| Compound | Space group | System | Theory | Result |
|---|---|---|---|---|
| K9(CN2)4(N3) | P-1, No. 2 | start: HSE06 | GW (G0W0@HSE06) | computed energy gap 5.77 eV |
| Fe3GeN4 | Pmn21 | - | DFT (r2SCAN) | D_calc 5.46 g/cm³; cohesive energy of the solid 4.74 eV/atom |
| silver tantalate | R-3c, No. 167 | - | hybrid DFT (HSE06) | computed energy gap 3.44 eV |
| LaNi3In6 | Pmmn, No. 59 | - | DFT (r2SCAN) | net spin moment 0.00 μB per atom |
| Ti3Co | Pm-3n, No. 223 | - | DFT-PBE | D_calc 5.65 g/cm³; energy relative to competing phases 78 meV per atom; cohesive energy of the solid 5.36 eV/atom; D(EF) 1.65 per eV per atom |
| ZrRhGa | P-62m, No. 189 | - | DFT (r2SCAN) | net spin moment 0.00 μB per atom |
| LaGd3O4Br4 | Amm2, No. 38 | - | r²SCAN+D3 | computed minimum direct energy gap 4.23 eV |
| YMnC | P4_2/nnm, No. 134 | - | DFT (r2SCAN) | V/N 16.6 Å³/atom |